Q: What does DFT (LDA) give for monoclinic (P21/c) HfO2 with Sc on 6.25% of the cation sites and compensating vacancies on 1.56% of the O sites (clamped to the polar phase's (001) plane at +3% biaxial strain, in its own lowest orientation, one quasi-random Hf30Sc2O63 cell) (remark: not checked against measurements)?
A: The energy above the polar Pca2_1 film is -118.7 meV per formula unit.

Task: estimate the DFT-PBEsol result for antipolar orthorhombic Pbca Hf$_{0.5}$Zr$_{0.5}$O$_2$ (clamped to the polar phase's (011) plane at 0% biaxial strain, in its own lowest orientation, one quasi-random Hf16Zr16O64 cell) (remark: not checked against measurements).
Answer: energy above the polar Pca2_1 film -13.6 meV per formula unit

Task: estimate the DFT (r2SCAN) result for Sn-doped t-HfO$_2$ (P42/nmc, 6.25% Sn on cation sites) (clamped to the polar phase's (111) plane at 0% biaxial strain, in its own lowest orientation, one quasi-random Hf30Sn2O64 cell) (remark: the same calculation in r2SCAN+rVV10 missed its lab check).
Answer: energy above the polar Pca2_1 film 70.0 meV per formula unit

Task: estimate the HSE06 on r²SCAN+rVV10 geometries result for the tetragonal (P42/nmc) phase of ZrO$_2$ doped with La on 6.25% of cation sites, with 1.56% of the O sites vacant for charge compensation (clamped to the polar phase's (001) plane at -1% biaxial strain, in its own lowest orientation, one quasi-random Zr30La2O63 cell) (remark: the same calculation in r2SCAN+rVV10 missed its lab check).
Answer: energy above the polar Pca2_1 film 4.7 meV per formula unit